Simulation summary

Q: What does r2SCAN+rVV10 give for NiSb2Se6 (space group C2/m)?
A: The average of the 7 shortest interatomic distances from the Sb site is 2.928 Å.